First-principles data

| compound | symmetry | case | theory | nuclear quadrupole coupling constant (NQCC) of gallium-69 [MHz] | electric field gradient asymmetry parameter | ∫(ρ↑ − ρ↓) dV over the atom's Voronoi cell [electrons] | s contribution to the site's PAW-sphere spin magnetisation [electrons] | integrated p spin density inside the atomic PAW sphere [electrons] |
|---|---|---|---|---|---|---|---|---|
| monoclinic Ga2O3 | - | aluminum–titanium defect pair (Al(Ga)–Ti(Ga)), charge 0, spin 1/2, on the Ga site with 6 O at a mean 2.00 Å and the Ga site with 6 O at a mean 2.00 Å, about C1 symmetry, nucleus: Ga with 4 O at 1.82 to 1.86 Å, 3.33 Å from the atom with the most spin | DFT-HSE06 | 15.2 | 0.83 | 0.003 | 0.002 | 0.001 |
| wurtzite GaN | P63mc | Cd on Ga's site next to Mn on Ga's site, charge +1, spin 1, about Cs symmetry, nucleus: Ga with 4 N at 1.92 to 2.03 Å, 3.2 Å from the atom with the most spin, mean of 2 alike | DFT-HSE06 | 25.8 | 0.19 | 0.008 | 0.003 | 0.006 |